DFT results

We ran DFT-r2SCAN on the 237Np Mössbauer effect in Tl2BaNp3O12 in C2/m, no. 12 and found that its site-averaged isomer shift δ_IS (rel. to NpAl2) is -73 mm/s.
We ran DFT-r2SCAN on the 237Np Mössbauer spectrum of CsNpO4 in P21/c and found that its site-averaged isomer shift δ_IS (rel. to NpAl2) is -76 mm/s.
When the 237Np Mössbauer effect in Np3ZrP4 in Cmmm, no. 65 is calculated with DFT-r2SCAN, the site-averaged isomer shift δ_IS (rel. to NpAl2) is 11 mm/s.
We ran DFT-r2SCAN on the 237Np Mössbauer effect in EuNpO4(OH)·H2O in P-1, no. 2 and found that its site-averaged isomer shift δ_IS (rel. to NpAl2) is -60 mm/s.
When the 237Np Mössbauer effect in Cs4RbNp3O12 in I4/mmm, no. 139 is calculated with DFT-r2SCAN, the site-averaged isomer shift δ_IS (rel. to NpAl2) is -60 mm/s.
We ran DFT-r2SCAN on the 237Np Mössbauer spectrum of Ca3NpO6 in R-3 and found that its site-averaged isomer shift δ_IS (rel. to NpAl2) is -63 mm/s.
We ran DFT-r2SCAN on the 237Np Mössbauer effect in Cs2AcNp2O7 in P21, no. 4 and found that its site-averaged isomer shift δ_IS (rel. to NpAl2) is -21 mm/s.
When the 237Np Mössbauer spectrum of Cs4TlNp3O12 in I4/mmm is calculated with DFT-r2SCAN, the site-averaged isomer shift δ_IS (rel. to NpAl2) is -60 mm/s.
When the 237Np Mössbauer effect in Rb2ScNp3O12 in C2/m, no. 12 is calculated with DFT-r2SCAN, the site-averaged isomer shift δ_IS (rel. to NpAl2) is -69 mm/s.
We ran DFT-r2SCAN on the 237Np Mössbauer effect in Np3Si2 in P4/mbm, no. 127 and found that its site-averaged isomer shift δ_IS (rel. to NpAl2) is 1 mm/s.
When the 237Np Mössbauer effect in NpF4 in C2/c, no. 15 is calculated with DFT-r2SCAN, the site-averaged isomer shift δ_IS (rel. to NpAl2) is -5 mm/s.
We ran DFT-r2SCAN on the 237Np Mössbauer effect in NpIrSn in Amm2, no. 38 and found that its site-averaged isomer shift δ_IS (rel. to NpAl2) is 2 mm/s.
When the 237Np Mössbauer effect in K3SrNp2O9 in P3m1, no. 156 is calculated with DFT-r2SCAN, the site-averaged isomer shift δ_IS (rel. to NpAl2) is -70 mm/s.
When the 237Np Mössbauer effect in FrNp2O6 in P-1, no. 2 is calculated with DFT-r2SCAN, the site-averaged isomer shift δ_IS (rel. to NpAl2) is -46 mm/s.
We ran DFT-r2SCAN on the 237Np Mössbauer effect in Rb2TlNp2O7 in P-1, no. 2 and found that its site-averaged isomer shift δ_IS (rel. to NpAl2) is -46 mm/s.
We ran DFT-r2SCAN on the 237Np Mössbauer effect in Np3HfZr2N6 in C2/m, no. 12 and found that its site-averaged isomer shift δ_IS (rel. to NpAl2) is 2 mm/s.